[r²SCAN] V_OH defect (one H inside an O vacancy) in a-In-Ga-Zn-O with In:Ga:Zn = 5:1:3, charge state +1, H bonded to two In atoms (1.84 and 1.98 Å), closest O 2.58 Å away from H (remark: a learned potential made the glass; this method's wavenumbers just missed their lab check): highest harmonic wavenumber of H = 1546 cm-1, Bader charge of H = -0.44 e